DFT results

MoWV2S8 (P-6m2), -3% (0001) biaxial strain; PBE+D3(BJ); density of states within about 0.4 eV of the Fermi energy: 0.350 states/eV per atom; spin polarization around the Fermi energy: -8.64 %; maximum local spin moment: 0.479 μB; energy relative to the unstrained structure: 26.54 meV per atom; mean biaxial stress (tension positive): -8.555 GPa
PbCdPt (F-43m); SCAN; density of states within about 0.4 eV of the Fermi energy: 0.404 states/eV per atom
Ni3Pt4Fe3Mn2 (Amm2); GGA-PBE; density of states within about 0.4 eV of the Fermi energy: 1.018 states/eV per atom; spin polarization around the Fermi energy: -32.12 %; maximum local spin moment: 3.349 μB
Zr2TiHfSe8 (C222); AM05; density of states within about 0.4 eV of the Fermi energy: 0.282 states/eV per atom
AuCoMn2P2 (Pmn2_1); revPBE; density of states within about 0.4 eV of the Fermi energy: 0.662 states/eV per atom; spin polarization around the Fermi energy: -5.32 %; maximum local spin moment: 3.549 μB
Pb6C5Ge (P3m1); r²SCAN; density of states within about 0.4 eV of the Fermi energy: 0.160 states/eV per atom
Pt3Nb4P8 (P-4m2); GGA-PBE; density of states within about 0.4 eV of the Fermi energy: 0.463 states/eV per atom
ReMo3S5Se3 (P3m1), uniaxial strain ε = +1% along [1-100]; PBE+D3(BJ); density of states within about 0.4 eV of the Fermi energy: 0.245 states/eV per atom; spin polarization around the Fermi energy: 19.19 %; maximum local spin moment: 0.348 μB; energy relative to the unstrained structure: 0.802 meV per atom; uniaxial stress (tension positive): 1.394 GPa